Calculated properties

compound, system, theory, remark, result
a-InGaZnO4, "O atom (bonded to 1 In, 1 Ga and 2 Zn; 3.15 Å from the defect) at an O vacancy holding two H (charge 0; as two H on metals; the missing O was bonded to 1 Ga and 2 Zn; nearest metals Zn at 1.5 Å, Zn at 2.7 Å, Zn at 2.8 Å, Zn at 3.5 Å and Ga at 3.5 Å)", DFT (r2SCAN), such values missed their lab check; a learned potential made the glass; the structure isn't a minimum in HSE06; includes a lasting rearrangement of the glass, ¹⁷O quadrupolar coupling constant C_Q 4.56 MHz; ηQ 0.75
organosilica glass (SiCOH) with Si:CH3 = 3:2 (model composition Si27C18O45H54), "reaction Si-O + HF → Si-F + H-O of one molecule with one Si-O bond, for one representative 1.63 Å Si–O bond, attacked Si coordinated by 3 O and 1 C, leaving O by 2 Si, Si–O–Si angle 148°", PBE0-D3(BJ) on r2SCAN+rVV10 geometries, the same calculation in r2SCAN+rVV10 missed its lab check on reaction energies; the glass is a bond-switching model, energy of the product minus that of the free molecule plus the empty glass -0.26 eV